DFT results

| formula | space group | case | theory | remark | result |
|---|---|---|---|---|---|
| rutile VO2 | P42/mnm, No. 136 | (1 0 0) slab, 6.9 Å thick film | GGA-PBEsol | doubtful | electronic density of states near the Fermi level (within about 0.2 eV) 0.867 states/eV per atom |
| LaRu2Si2 | I4/mmm | (101) surface, 7.8 Å film | GGA-PBE | - | electronic density of states near the Fermi level (within about 0.2 eV) 0.796 states/eV per atom |
| TiWGe2Si2 | F222, No. 22 | - | optB86b-vdW | - | electronic density of states near the Fermi level (within about 0.2 eV) 0.397 states/eV per atom |
| MnSe | Fm-3m, No. 225 | (0 0 1) slab, 5.1 Å thick film | LDA | - | electronic density of states near the Fermi level (within about 0.2 eV) 0.780 states/eV per atom; spin polarization near E_F -6.96 %; maximum local spin moment 3.645 μ_B |
| HfTi4N5 | Immm, No. 71 | (0 0 1) slab, 7.6 Å thick film | GGA-PBE | - | electronic density of states near the Fermi level (within about 0.2 eV) 0.546 states/eV per atom |
| AuIn2Sb2 | P2/c, No. 13 | - | GGA-PBEsol | - | electronic density of states near the Fermi level (within about 0.2 eV) 0.378 states/eV per atom |
| NaAlGe | P4/nmm, No. 129 | (1 0 0) slab, 8.4 Å thick film | GGA-PBEsol | doubtful | electronic density of states near the Fermi level (within about 0.2 eV) 0.119 states/eV per atom |
| CdSe | - | (110) film, about 8 Å thick, with Te for the outermost Se | GGA-PBE | doubtful | electronic density of states near the Fermi level (within about 0.2 eV) 0.251 states/eV per atom |
| Mo2CoS4 | C2/m, No. 12 | - | GGA-PBE | - | electronic density of states near the Fermi level (within about 0.2 eV) 0.516 states/eV per atom |
| TaTiSi2 | Cmmm | - | revPBE | - | electronic density of states near the Fermi level (within about 0.2 eV) 0.539 states/eV per atom |
| W3Ge2Si4 | Fmm2, No. 42 | (1 0 0) slab, 4.6 Å thick film | GGA-PBEsol | - | electronic density of states near the Fermi level (within about 0.2 eV) 0.643 states/eV per atom |
| LuScSbBi | R3m | - | GGA-PBE | - | electronic density of states near the Fermi level (within about 0.2 eV) 0.177 states/eV per atom; mean Fermi speed 6.656 10⁵ m/s |